Computed values

DFT-HSE06 gives BaSrMoWO8 (I-4m2) (remark: doubtful: it includes the strain energy of another functional's geometry) an energy of mixing from BaSrMo2O8 and BaSrW2O8 in the I-4m2 structure of -0.984 meV/atom.